compound; case; theory; remark; ¹¹⁵In quadrupole coupling C_Q (eQV_zz/h) [MHz]
amorphous InGaZnO₄ quenched at 270 K/ps; "In atom (bonded to 5 O; 2.63 Å from the defect) at an O vacancy (charge +2; the missing O was bonded to 2 In and 1 Ga; nearest metals Ga at 1.9 Å, In at 2.4 Å, In at 2.6 Å, Ga at 3.5 Å and Ga at 3.5 Å)"; HSE06 on r²SCAN geometries; "such values missed their lab check, which had only other elements; a learned potential made the glass"; 195
a-InGaZnO (In:Ga:Zn = 5:1:3); In atom (bonded to 5 O at 2.03 to 2.25 Å), defect-free, melt-quenched sample 4; HSE06 on r²SCAN geometries; "such values missed their lab check, which had only other elements; a learned potential made the glass"; -323